Computed values

[r²SCAN ΔSCF on r²SCAN+rVV10 geometries] aminated m-HfO2(001) with 3.8 bridging NH2/nm² and 3.8 bridging OH/nm², surface Hf atom (bonded to 5 O and N, and to C of the adsorbate; 1.3 Å below the adsorbate-free surface's top heavy atom) beside intact adsorbed CO, coverage 0.95 per nm² (remark: its lab check passed, but had no case like this; the surface is metastable, as it has a lower form; less sure for a transition metal in a compound): core-level Hf 4f7/2 binding-energy shift (relative to the substrate's own line) = -0.17 eV, initial-state part of the Hf 4f7/2 shift (relative to the substrate's own line) = -0.33 eV, final-state (screening) part of the Hf 4f7/2 shift (relative to the substrate's own line) = 0.16 eV